r²SCAN predicts that cubic PdZnCs2F6 (Fm-3m, no. 225) has a m*_DOS (electrons) of 2.7 mₑ, a conduction band effective density of states Nc at 300 K of 1.1e+20 cm^-3, a separation between the lowest conduction band and the next one of the same spin of 0.23 eV, an effective hole mass of 1.3 mₑ, a m*_DOS,h of 2.6 mₑ and a valence-band effective DOS at 300 K of 1e+20 cm^-3.